First-principles data

When a (110) film of KNa2P (about 8 Å thick (on the ordered crystal's own axes), with In for the outermost Na) is calculated with PBEsol, the mean nearest-neighbor separation is 3.124 angstrom, the out-of-plane distance between the outermost atoms is 8.124 angstrom and the distance from a substituted site to the nearest host atom in the film is 3.093 angstrom.